First-principles data

Within EAM (force field), AgPt₆Mg (space group Fm3̄m) is found to have a volume per atom of 15.3 Å3/atom. Cs2MoO2S2 (space group C2/c) was studied in MACE-MPA-0 (machine-learned potential), where its volume per atom equals 30.7 Å3/atom. Within SOGGA11, AlNiMoW (space group F4̄3m) is found to have a softest optical mode frequency at q = 0 (negative if unstable) of 146.4 1/cm. SnMnIn (space group P4/nmm) was studied in DFT-r2SCAN, where its unit-cell parameter a equals 4.529 Å, its c lattice constant equals 6.497 Å, its crystal density equals 7.189 g/cm^3, its average nearest-neighbor distance equals 2.869 Å and its average bond length from In to its 9 closest atoms equals 3.048 Å.